DFT results

compound & symmetry & functional & maximum spin magnetic moment on a single atom [μB] \\
\hline
Cl3Pu & P63/m, #176 & LDA+U & 4.777 \\